DFT results

CoNiB [Ima2] was studied in MACE-MPA-0 (machine-learned potential), where its volume per atom equals 8.7 Å^3/atom.